{"compound": "amorphous Si3N4 with surface densities of 4.3 NH2 and 4.3 NH per nm²", "system": "reaction C6H4N3* + H2 → benzotriazole + H* at a full inhibitor layer of benzotriazole (bound by benzotriazole + NH2* → C6H4N3* + NH3; 3.4 per nm²), 1.16 nm² supercell", "method": "ωB97M-V//r2SCAN+rVV10", "remark": "r2SCAN+rVV10 missed its lab check on layers' densities and losses; its edge-sharing tetrahedra may be unusually reactive; one patch of a glass that a learned potential made; the slab has a lower form", "activation barrier from the adsorbed state [eV]": 2.59, "energy of the transition state with respect to the separated reactants [eV]": 2.42, "final-state energy with products adsorbed, relative to reactants at infinite separation [eV]": 0.11, "reaction energy to the fully separated products, referenced to the separated reactants [eV]": 1.32, "desorption energy E_des of the gas-phase product [eV]": 1.22}
{"compound": "clean TiN (100) facet", "system": "reaction Ru(EtCp)2 → Ru(EtCp)* + EtCp* (Ru(EtCp)2 = bis(ethylcyclopentadienyl)ruthenium), 1.16 nm² supercell", "method": "r2SCAN+rVV10", "remark": "this method missed its lab check on barriers; a structure isn't fully relaxed; its electronic state is in doubt", "activation barrier from the adsorbed state [eV]": 2.19}
{"compound": "alpha-cristobalite SiO2 (101) surface, single silanol coverage 4.9 /nm²", "system": "reaction O-Hf(NEtMe)3* + NH3 → O-Hf(NH2)(NEtMe)2* + HNEtMe (co-reactant's ligand exchange; following O-H* + Hf(NEtMe)4 → O-Hf(NEtMe)3* + HNEtMe; the grafted Hf is bonded to one O and one OH of the surface), 1.63 nm² surface cell", "method": "RPBE//r2SCAN+rVV10", "remark": "r2SCAN+rVV10 missed its lab check on barriers; a barrierless path may exist; a lower path may exist; other bonds change too", "activation energy from the adsorbed state [eV]": 1.41, "E_TS − E(separated reactants) [eV]": 1.12, "backward barrier from the adsorbed products [eV]": 0.99}
{"compound": "Cl-Si(111) surface", "system": "reaction P(SiH3)3(g) + Cl* → P(SiH3)2* + SiH3Cl(g) (exchange with a surface group; the two bonds swap partners) at a surface Si atom, 1.15 nm² supercell", "method": "HSE06-D3(BJ)//r2SCAN+rVV10", "remark": "not checked against measurements", "activation energy from the adsorbed state [eV]": 2.86, "barrier height measured from the separated reactants [eV]": 2.42, "backward activation energy from the adsorbed product complex [eV]": 2.32, "largest energy rise from any state to any later state along the reaction coordinate, including product desorption [eV]": 2.86}
{"compound": "bare Cu(111)", "system": "reaction HCOOH → CHO2* + H* (by C-H scission), 0.88 nm² cell", "method": "r2SCAN+rVV10", "remark": "this method missed its lab check on barriers", "activation barrier from the adsorbed state [eV]": 1.09, "energy of the transition state with respect to the separated reactants [eV]": 0.49}
{"compound": "bare bixbyite In2O3(111) surface", "system": "ligand transfer O* + NbF5 → O-NbF4* + F*, which hands F to a top In atom (originally bonded to 5 O), 1.78 nm² surface cell", "method": "rev-vdW-DF2//r2SCAN+rVV10", "remark": "not checked against measurements; a higher saddle may lie on the way", "activation energy from the adsorbed state [eV]": 1.01, "E_TS − E_separated reactants [eV]": -0.98, "reverse activation energy [eV]": 0.58}
{"compound": "adsorbate-free Si(001)-(2×1) strained biaxially by +3.0% in the surface plane", "system": "reaction Sn (second layer) + Si (top layer) → Sn (top layer) + Si (second layer) (direct exchange between the top two layers; the two bonded atoms swap places directly, with no adatom or vacancy to help), 2.51 nm² surface cell", "method": "RPBE//r2SCAN+rVV10", "remark": "not checked against measurements", "energy barrier [eV]": 1.15, "reverse activation energy [eV]": 1.62}
{"compound": "4H-SiC(0001), with one OH on each top Si atom", "system": "reaction O-H* + HfCl4 → O-HfCl3* + HCl (first ligand exchange), 0.98 nm² surface cell", "method": "r2SCAN+rVV10", "remark": "this method missed its lab check on barriers; on the hexagonally stacked one of this polytype's two terraces", "activation energy from the adsorbed state [eV]": 0.29, "E_TS − E(separated reactants) [eV]": -0.84, "backward barrier from the adsorbed products [eV]": 0.59, "overall barrier height, largest energy difference between any state and a later, higher one, counting desorption [eV]": 0.39}
{"compound": "hydroxylated m-ZrO2(-111) surface (4.5 bridging OH/nm²)", "system": "reaction C3H9OSi* + H* → C3H10OSi at a full inhibitor layer of (dimethylamino)trimethylsilane (bound by SiMe3(NMe2) + H* → SiC3H9* + C2H7N; 3.0 per nm²), 1.33 nm² supercell", "method": "optB88-vdW//r2SCAN+rVV10", "remark": "r2SCAN+rVV10 missed its lab check on layers' densities and losses", "energy barrier [eV]": 0.49, "ΔE_rxn to the adsorbed products [eV]": 0.47, "energy change of reaction, with the gaseous product released from the surface [eV]": 1.99, "desorption energy E_des of the gas-phase product [eV]": 1.52}
{"compound": "otherwise bare Ge(001)-(2×1)", "system": "reaction H* + H* → H2(g) (recombinative desorption) at the two atoms of one dimer (Ge-H and Ge-H), 2.56 nm² surface cell", "method": "r2SCAN+rVV10", "remark": "this method missed its lab check on barriers; a higher saddle may lie on the way; other bonds change too; the surface rearranged as it relaxed", "energy barrier [eV]": 1.97, "backward barrier from the adsorbed products [eV]": 0.80}
{"compound": "Cl/Si0.5Ge0.5(100)-(2×1) at a coverage of one Cl on each dimer atom", "system": "etch step Cl2(g) → Cl (on the site's neighbour Ge and the site's own Ge) + Cl (on the site's own Ge), with the surface's Ge-Ge parted (the first reaction of Cl2 near the Ge-Si back bond of (*Ge)(*Si)GeCl2; once the site has reacted with 1 Cl2), at a site with one Ge that starts bonded to Cl at 2.18, Cl at 2.27, Si at 2.44 and Ge at 2.52 Å, 1.22 nm² cell", "method": "HSE06-D3(BJ)//r2SCAN+rVV10", "remark": "r2SCAN+rVV10 missed its lab check on barriers; another bond may react more easily; includes the strain of a crowded layer; one random arrangement of the alloy", "activation energy from the adsorbed state [eV]": 0.69, "energy of the transition state with respect to the infinitely separated reactants [eV]": 0.49, "reverse activation energy [eV]": 2.24, "ΔE‡_overall (maximum of E_j − E_i with state j after state i) [eV]": 0.69}
{"compound": "Si32P4O74 model of phosphosilicate glass with one phosphorus atom per eight silicon atoms", "system": "reaction P=O + H2O → P(OH)-OH of one molecule with one P=O bond, at the bond with the lowest TS energy found", "method": "rev-vdW-DF2 on r2SCAN+rVV10 geometries", "remark": "barely checked against measurements; the glass is a bond-switching model; probably about 0.2 eV too low, to judge by coupled cluster on molecules", "reaction barrier measured from the molecule's most stable state beside the bond [eV]": 1.12}
{"compound": "amorphous Ta2O5 with 4.7 OH per nm²", "system": "reaction MoOCl4 → MoOCl3* + Cl* (with one of the surface's O pulled off it and onto the Mo), 1.27 nm² cell", "method": "r2SCAN+rVV10", "remark": "this method missed its lab check on barriers; a lower path may exist; includes a surface proton's move; one patch of a glass that a learned potential made; the slab has a lower form", "activation barrier from the adsorbed state [eV]": 0.42}
{"compound": "amorphous HfO2 with 6.7 OH/nm²", "system": "reaction C5H13O3Si* + H2O → C5H14O3Si + OH* at a full inhibitor layer of trimethoxy(propyl)silane (bound by Si(nPr)(OMe)3 + H* → SiC5H13O2* + CH4O; 2.5 per nm²), 1.19 nm² supercell", "method": "HSE06-D3(BJ)//r2SCAN+rVV10", "remark": "r2SCAN+rVV10 missed its lab check on layers' densities and losses; one patch of a glass that a learned potential made", "activation barrier from the adsorbed state [eV]": 0.87, "energy of the transition state with respect to the separated reactants [eV]": 0.28, "final-state energy with products adsorbed, relative to reactants at infinite separation [eV]": -0.03, "reaction energy to the fully separated products, referenced to the separated reactants [eV]": 0.99, "desorption energy E_des of the gas-phase product [eV]": 1.02}
{"compound": "(0001)-oriented α-Al2O3 with a hydroxylated surface, 15.3 bridge-bonded OH per nm²", "system": "reaction O-H* + O-WF5* → (O)2WF4* + HF (later ligand exchange; following O-H* + WF6 → O-WF5* + HF; the grafted W is bonded to one O of the surface), 1.37 nm² surface cell", "method": "HSE06-D3(BJ)//r2SCAN+rVV10", "remark": "r2SCAN+rVV10 missed its lab check on barriers", "energy barrier [eV]": 1.39, "backward barrier from the adsorbed products [eV]": 1.76}
{"compound": "clean tetragonal SrTiO3(001) with SrO as the outermost layer", "system": "etch step CH3Cl(g) → CH3 (on 1 O and 1 Sr) + Cl (on 2 Sr) (CH3Cl breaking its C-Cl bond), 1.21 nm² surface cell", "method": "RPBE//r2SCAN+rVV10", "remark": "not checked against measurements", "activation energy from the adsorbed state [eV]": 1.12, "E_TS − E_separated reactants [eV]": 1.14, "reverse activation energy [eV]": 2.55}